DFT results

We ran DFT (r2SCAN) on Ti4Mo intermetallic [I4/m, No. 87] (remark: metallic, and in good metals electrons carry most of the heat) and found that its bulk over shear modulus is 2.93, its longitudinal sound speed is 5.58 km/s, its transverse sound speed is 2.70 km/s, its mean sound speed is 3.04 km/s, its Debye temperature is 352 K and its minimum lattice thermal conductivity is 0.93 W/(m K). In experiments on Ti0.8Mo0.2 (alloy, bcc (β), Im-3m), the Debye temperature is 305 K (calorimetric, low-temperature specific heat).
When LiLaAmSbO6 [P-1, No. 2] is calculated with DFT (r2SCAN), the electrons per atom (filled shells, Am 5f) is 6.2, the band centre from the valence band top (filled shells, Am 5f) is -0.63 eV, the electrons per atom (filled shells, Sb 5s) is 0.7, the band centre from the valence band top (filled shells, Sb 5s) is -8.93 eV, the electrons per atom (filled shells, Sb 5p) is 1.0 and the band centre from the valence band top (filled shells, Sb 5p) is -5.80 eV.